DFT results

HSE06 gives Y(Hf)-C(O) in o-HfO2 in No. 29 (charge 0, spin 1/2, on the O site with 4 Hf at a mean 2.18 Å, about C1 symmetry, nucleus: Hf with 6 O at 2.06 to 2.24 Å and 1 C at 2.38 Å, 2.38 Å from the atom with the most spin) (remark: the electron may be partly the host's own; the isotropic part lacks core polarization) an isotropic hyperfine coupling constant of ¹⁷⁷Hf of 71.9 MHz and an axial part (A∥ − A_iso)/2 of the ¹⁷⁷Hf hyperfine tensor of 7.05 MHz.